Computed values

K4NaCl5 (space group I4/mmm) (at 4 GPa) was studied in PBE0, where its computed minimum direct band gap equals 7.496 eV.
Within GGA-PBE, ordered Hf0.5Zr0.5SSe (space group P-3m1, trigonal) (uniaxial ε_[1-100] = +3%, ε⊥ = 0) is found to have a computed electronic band gap of 0.18 eV.
Within GGA-PBEsol, Fe3Co (space group Pmm2) is found to have a density ρ of 9.589 g/cm³, a mean nearest-neighbour (NN) spacing of 2.377 angstrom, a lattice parameter a of 2.424 angstrom, a unit-cell parameter b of 3.846 angstrom, a c lattice constant of 4.207 angstrom and a mean Fe-site bond distance (CN = 12) of 2.403 angstrom.
LiMgF3 (space group Pm-3m, cubic) was studied in GGA-PBEsol, where its G_VRH equals 42.23 GPa, its isotropic Young's modulus in the Voigt–Reuss–Hill (VRH) scheme equals 106.7 GPa, its single-crystal elastic constant C11 equals 162.3 GPa, its single-crystal elastic constant C12 equals 31.43 GPa and its single-crystal elastic constant C44 equals 31.28 GPa.